Simulation summary

| compound | symmetry | system | functional | result |
|---|---|---|---|---|
| Ba1 Bi2 Pd4 | #136 | neutral palladium on the barium site, 28-atom simulation cell | hybrid DFT (HSE06) | near-Fermi-level density of states (DOS, window half-width ≈ 0.4 eV) 0.444 states/eV per atom |
| Mn1 Ni3 | #194 | cobalt atom occupying a manganese lattice site, on 1 of 6 sublattice sites | DFT (PBEsol) | near-Fermi-level density of states (DOS, window half-width ≈ 0.4 eV) 1.189 states/eV per atom; spin polarization near the Fermi level -3.60 %; net spin magnetic moment per cell 27.95 Bohr magnetons; maximum local spin moment 3.116 Bohr magnetons |
| Co5 Pd3 | #139 | nickel atom occupying a cobalt lattice site (next to 8 Co and 4 Pd), on 1 of 20 sublattice sites | DFT (PBEsol) | near-Fermi-level density of states (DOS, window half-width ≈ 0.4 eV) 1.131 states/eV per atom; spin polarization near the Fermi level -70.71 %; net spin magnetic moment per cell 38.98 Bohr magnetons; maximum local spin moment 1.854 Bohr magnetons |
| Co5 Ni1 Pd4 | #156 | platinum atom occupying a cobalt lattice site (site 3 of 5), dopant: Pt, 20% | DFT (r2SCAN) | near-Fermi-level density of states (DOS, window half-width ≈ 0.4 eV) 0.897 states/eV per atom; spin polarization near the Fermi level -65.14 %; net spin magnetic moment per cell 10.24 Bohr magnetons; maximum local spin moment 2.184 Bohr magnetons |
| Nb1 Zn3 Zr4 | #123 | sodium atom occupying a zirconium lattice site (next to 4 Nb, 4 Zn and 6 Zr), dopant: Na, 25% | WC | near-Fermi-level density of states (DOS, window half-width ≈ 0.4 eV) 0.856 states/eV per atom |
| strontium disilicide (SrSi₂) | #166 | neutral missing strontium atom, 24-atom simulation cell | hybrid DFT (HSE06) | near-Fermi-level density of states (DOS, window half-width ≈ 0.4 eV) 0.172 states/eV per atom |
| Ni2AuCu | I-4m2 | - | r2SCAN+rVV10 | near-Fermi-level density of states (DOS, window half-width ≈ 0.4 eV) 0.874 states/eV per atom; spin polarization near the Fermi level -64.05 %; maximum local spin moment 0.716 Bohr magnetons |
| As1 La2 Se1 | #123 | neutral interstitial selenium, 32-atom simulation cell | vdW-DF3-opt1 | near-Fermi-level density of states (DOS, window half-width ≈ 0.4 eV) 0.341 states/eV per atom |
| Sr2AgCu3As4 | P-4m2 | neutral Cu vacancy (4-fold site), 30-atom cell | r2SCAN+D3(BJ) | near-Fermi-level density of states (DOS, window half-width ≈ 0.4 eV) 0.359 states/eV per atom |
| Ag8 Pt1 | #139 | palladium atom occupying a silver lattice site (next to 10 Ag and 2 Pt), on 1 of 24 sublattice sites | hybrid DFT (HSE06) | near-Fermi-level density of states (DOS, window half-width ≈ 0.4 eV) 0.216 states/eV per atom |
| Cu2GeS3 | Imm2 | Bi substituting for Cu, 1 in 10 | hybrid DFT (HSE06) | near-Fermi-level density of states (DOS, window half-width ≈ 0.4 eV) 0.024 states/eV per atom |
| Nb6Cr7 | R-3m | - | HISS | near-Fermi-level density of states (DOS, window half-width ≈ 0.4 eV) 0.588 states/eV per atom |
| Ba1 F1 Ga1 Sb1 | #129 | - | rev-vdW-DF2 | near-Fermi-level density of states (DOS, window half-width ≈ 0.4 eV) 0.180 states/eV per atom |
| Ba2Ag | P31m | - | DFT (r2SCAN) | near-Fermi-level density of states (DOS, window half-width ≈ 0.4 eV) 1.090 states/eV per atom |
| Y2Pd6P3 | P31m | neutral P interstitial, 33-atom cell | WC | near-Fermi-level density of states (DOS, window half-width ≈ 0.4 eV) 0.416 states/eV per atom |
| P1 S9 Se2 Ta2 W4 | #1 | middle dopant pair | r2SCAN+D3(BJ) | near-Fermi-level density of states (DOS, window half-width ≈ 0.4 eV) 0.388 states/eV per atom; E_int of the pair (< 0 for attraction) 0.012 eV |
| Ta2PdS6 | C2/m | N substituting for S (site 2 of 3), 1 in 18 | rev-vdW-DF2 | near-Fermi-level density of states (DOS, window half-width ≈ 0.4 eV) 0.196 states/eV per atom |
| B2 Ba1 La1 Pt8 | #191 | - | MS-B86bl | near-Fermi-level density of states (DOS, window half-width ≈ 0.4 eV) 0.455 states/eV per atom |
| Co1 Ge4 La2 Pt3 | #21 | rhodium atom occupying a platinum lattice site (4-fold site), on 1 of 9 sublattice sites | DFT (PBEsol) | near-Fermi-level density of states (DOS, window half-width ≈ 0.4 eV) 0.556 states/eV per atom; spin polarization near the Fermi level 1.30 %; net spin magnetic moment per cell 2.936 Bohr magnetons; maximum local spin moment 0.947 Bohr magnetons |
| Ti2Ru3IrAl2 | P4/mmm | - | DFT (r2SCAN) | near-Fermi-level density of states (DOS, window half-width ≈ 0.4 eV) 0.310 states/eV per atom |
| Ag1 La2 P4 Pd3 | #115 | arsenic atom occupying a phosphorus lattice site (site 3 of 3), dopant: As, 25% | hybrid DFT (HSE06) | near-Fermi-level density of states (DOS, window half-width ≈ 0.4 eV) 0.263 states/eV per atom |
| TaW3S2Se6 | Pmm2 | - | DFT-LDA | near-Fermi-level density of states (DOS, window half-width ≈ 0.4 eV) 0.319 states/eV per atom |
| Cr1 Ta3 W4 | #123 | molybdenum atom occupying a tungsten lattice site (14-fold site), on 1 of 16 sublattice sites | optB88-vdW | near-Fermi-level density of states (DOS, window half-width ≈ 0.4 eV) 0.567 states/eV per atom |
| Ca2Pd6Sb | C2/m | - | DFT (r2SCAN) | near-Fermi-level density of states (DOS, window half-width ≈ 0.4 eV) 0.449 states/eV per atom |
| Mo1 Pd1 Ti2 | #225 | - | hybrid DFT (HSE06) | near-Fermi-level density of states (DOS, window half-width ≈ 0.4 eV) 0.392 states/eV per atom |
| Hg1 In1 Mg1 Y1 | #44 | - | DFT (r2SCAN) | near-Fermi-level density of states (DOS, window half-width ≈ 0.4 eV) 0.305 states/eV per atom |
| FeNi3B2 | C2 | Zn substituting for Ni (next to 4 B, 4 Fe and 7 Ni), 8.33% Zn | DFT (PBEsol) | near-Fermi-level density of states (DOS, window half-width ≈ 0.4 eV) 0.671 states/eV per atom; spin polarization near the Fermi level -25.55 %; net spin magnetic moment per cell 8.058 Bohr magnetons; maximum local spin moment 1.949 Bohr magnetons |
| 1T-PdSe2 | P-3m1 | - | HSE12s | near-Fermi-level density of states (DOS, window half-width ≈ 0.4 eV) 0.301 states/eV per atom |
| Ba1 Ga6 Ni4 | #187 | neutral hydrogen at an interstitial site, 33-atom simulation cell | DFT (PBEsol) | near-Fermi-level density of states (DOS, window half-width ≈ 0.4 eV) 0.409 states/eV per atom |
| Ni3Cu3S8 | R-3m | neutral Ni interstitial, 28-atom cell | r2SCAN+rVV10 | near-Fermi-level density of states (DOS, window half-width ≈ 0.4 eV) 0.638 states/eV per atom |
| Ti2NbSn | P42/mmc | Zr substituting for Nb, 1 in 8 | DFT (r2SCAN) | near-Fermi-level density of states (DOS, window half-width ≈ 0.4 eV) 1.308 states/eV per atom |
| Co1 Mo2 Nb3 | #123 | - | HISS | near-Fermi-level density of states (DOS, window half-width ≈ 0.4 eV) 0.552 states/eV per atom |